First-principles data

Formula	Space group	Case	Theory	Migration barrier Em for 3D percolation [eV]
chalcopyrite ZGP	I-42d, #122	migration of the Zn interstitial, ion charge: 2, path: the easiest that leads in all three directions	r2SCAN on a learned potential's paths	0.64
ZrCoRu2B	P4/mmm, #123	migration of the Ru interstitial, path: the easiest that leads in all three directions	r2SCAN on a learned potential's paths	1.04
ZrTa3C4	I4/mmm, #139	C diffusion via vacancies, path: the easiest that leads in all three directions	r2SCAN on a learned potential's paths	3.31
ferrocolumbite (iron(II) niobate)	-	migration of the Fe interstitial, ion charge: 2, path: the easiest that leads in all three directions	r2SCAN+U on a learned potential's paths	2.96